Cs$_2$TeCl in C2/m
functional: r2SCAN+rVV10
magnetic moment per atom: 0.00 μB per atom

MgZnO$_2$ in P4/mmm
functional: hybrid DFT (HSE06)
magnetic moment per atom: 0.00 μB per atom